Compound  Case  Theory  Remark  Segregation energy from a substitutional site in bulk Rh (negative if bound) [eV]
Cu at the Σ5 (210)[001] symmetric tilt grain boundary in fcc Rh  substituting for Rh 1.2 Å from the boundary plane, one solute atom per 0.81 nm²  DFT (r2SCAN)  this method missed its lab check  -0.21